crystal & space group & case & method & remark & Voronoi spin population of the atom [electrons] \\
\hline
o-HfO₂ & Pca2₁, #29 & (Mg_Hf–C_O) defect complex, charge +1, spin 1/2, on the O site with 3 Hf at a mean 2.10 Å, about C1 symmetry, nucleus: Hf with 7 O at 2.10 to 2.29 Å, 2.99 Å from the atom with the most spin & r²SCAN on HSE06 geometries & the electron may be partly the host's own & 0.012 \\
3C-SiC & F-43m & Mn on Si's site, 3C polytype, charge 0, spin 3/2, about Cs symmetry, nucleus: Si with 4 C at 1.88 to 1.89 Å, 3.09 Å from the atom with the most spin, mean of 2 alike, the higher in isotropic coupling's size of 2 such & PBEsol on HSE06 geometries & - & 0.018 \\
diamond cubic Si & Fd-3m & Au on Si's site next to interstitial Fe, charge 0, spin 3/2, about Cs symmetry, nucleus: Si with 3 Si at 2.33 to 2.34 Å, 1 Au at 2.42 Å and 1 Fe at 2.91 Å, 2.91 Å from the atom with the most spin & DD-PBE0 on HSE06 geometries & - & 0.059 \\